When Pt2SSe3 (P2_1/m, no. 11) (-1.5% uniaxial strain along [001], other dimensions held) is calculated with PBE+D3(BJ), the calculated bandgap energy is 0.00 eV.

When HfTiSi2 (P21/m) (+2% uniaxial strain along [010], other dimensions held) is calculated with DFT (LDA), the DOS within ~0.2 eV of EF is 0.263 states/eV per atom and the tension-positive uniaxial stress is 5.308 GPa.

We ran DFT-PBEsol on Ag2MnF4 (Fmmm, no. 69) and found that its atomic volume is 14.5 A^3/atom.

When Ca2TiSnO6 (Pmm2, no. 25) is calculated with DFT-PBEsol (remark: doubtful), the orientationally averaged effective hole mass (harmonic average) is 1.562 m_0.

We ran WC on Zr8Mo4CN3 (P-3m1, no. 164) (at 4 GPa) and found that its DOS within ~0.4 eV of EF is 0.930 states/eV per atom.

As measured, BaZrO3 (Pm-3m) at ambient pressure has a static permittivity of 43 (ceramic, at 1 MHz). When cubic BaZrO3 (Pm-3m, no. 221) (at 4.5 GPa) is calculated with DFT-PBE (remark: doubtful), the static εr is 63.7.

When Nb6Cr3Ni3C2 (Imm2, no. 44) is calculated with DFT-PBE, the max. atomic spin moment ms is 0.000 μB.

When NiCu (Pm-3m) (at 12 GPa) is calculated with DFT-PBE (remark: doubtful), the DOS within ~0.2 eV of EF is 1.195 states/eV per atom and the degree of spin polarisation around EF is -43.54 %.

When SnGeO2 (P4/nmm, no. 129) (+0.75% biaxial strain in the (001) plane) is calculated with rVV10, the unit-cell parameter a is 3.805 Å, the length of lattice vector c is 9.380 Å, the calculated density is 5.462 g/cc, the avg. NN distance rNN is 2.195 Å, the shortest Sn–neighbor distance in the first coordination shell is 2.248 Å and the maximum first-shell Sn–neighbour separation r_max is 2.248 Å.

We ran SevenNet-l3i5 (machine-learned potential) on FeTaS4 (Cmmm, no. 65) (-0.5% biaxial strain in the (001) plane) and found that its atomic volume is 17.5 A^3/atom.

When HfTaSi4 (Amm2, no. 38) is calculated with DFT-r2SCAN, the DOS within ~0.2 eV of EF is 0.406 states/eV per atom.

We ran EAM (force field) on Fe6PtPd5 (P4/mmm, no. 123) (-2.4% uniaxial strain along [100]) and found that its strain-induced change in total energy is 3.945 meV per atom and its tension-positive uniaxial stress is -4.151 GPa.